Simulation summary

Q: What does ωB97X-D3(BJ) give for the transition state of the gas-phase protolysis Ga(CH3O)2(CH3) + CH3OH → Ga(CH3O)3 + CH4 (singlet path)?
A: The Ga-C distance (breaking bond) is 2.19 Å, the Ga-C Mayer bond order (breaking bond) is 0.60, the H-O distance (breaking bond) is 1.25 Å, the H-O Mayer bond order (breaking bond) is 0.41, the Ga-O distance (forming bond) is 1.94 Å and the Ga-O Mayer bond order (forming bond) is 0.61.

Q: What does ωB97X-D3(BJ) give for the gas-phase reaction Ga(CH3)3 + HBr → Ga(CH3)2Br + CH4?
A: The Ga-C distance (reacting bond in the first reactant) is 1.97 Å, the Ga-C Mayer bond order (reacting bond in the first reactant) is 1.03, the Hirshfeld charge on the Ga in the first reactant is 0.52 e, the H-Br distance (reacting bond in the second reactant) is 1.42 Å and the H-Br Mayer bond order (reacting bond in the second reactant) is 0.99.

Task: estimate the ωB97X-D3(BJ) result for Ga(CH3)3 + CH3C(O)OH → Ga(CH3C(O)O)(CH3)2 + CH4 (protonolysis, gas phase).
Answer: Ga-C distance (reacting bond in the first reactant) 1.97 Å, Ga-C Mayer bond order (reacting bond in the first reactant) 1.03, Hirshfeld charge on the Ga in the first reactant 0.52 e, H-O distance (reacting bond in the second reactant) 0.97 Å and H-O Mayer bond order (reacting bond in the second reactant) 0.95